CuCdSSe [P3m1], under 4 GPa / DFT (PBEsol) / density of electronic states g(E) within roughly 0.2 eV on either side of the Fermi level 0.555 states/eV per atom / Fermi velocity averaged over the Fermi surface 3.883 10⁵ m/s
In3Ni2 [P-3m1], +1.5% isotropic strain within the (11-20) plane / optB86b-vdW / density of electronic states g(E) within roughly 0.2 eV on either side of the Fermi level 0.331 states/eV per atom
GaCu3N [Pm-3m] / DFT (r2SCAN) / density of electronic states g(E) within roughly 0.2 eV on either side of the Fermi level 0.363 states/eV per atom
AuCuSn2 [P-3m1] / DFT (r2SCAN) (remark: doubtful: the k-mesh, or the interpolation on it, may be too coarse) / density of electronic states g(E) within roughly 0.2 eV on either side of the Fermi level 0.320 states/eV per atom / Fermi velocity averaged over the Fermi surface 11.63 10⁵ m/s